Simulation summary

orthorhombic CuZn2AlTe4 (Aem2) by SevenNet-0 (machine-learned potential) => volume per atom 28.8 Å3/atom
orthorhombic BeHg3SeTe3 (Amm2) by DFT-r2SCAN => median optical excitation energy 3.093 eV
monoclinic Bi3SbS3 (P2_1/m) by DFT-HSE06 => E_form -0.17 eV atom⁻¹
rhombohedral Hf3V2O10 (R-3m) by DFT-PBEsol => volume per atom 9.8 Å3/atom
triclinic Sc2Si4O11 (P-1), under 1.5 GPa by r2SCAN+rVV10 => effective mass of electrons 1.37 mₑ
C32H22CuN8O4S4 (P1) by r2SCAN+D3(BJ) => maximum site-projected spin moment 0.375 μB
tetragonal TaW4Mo4 (I4/mmm) by DFT (LDA) => average DOS within approximately ±0.2 eV of the Fermi level 0.475 states/eV per atom
NaPdAu3C6N6 (P312) by DFT-r2SCAN (remark: doubtful: the average over energy may be far from the value at the Fermi level itself, and can even change the other way) => average DOS within approximately ±0.4 eV of the Fermi level 0.328 states/eV per atom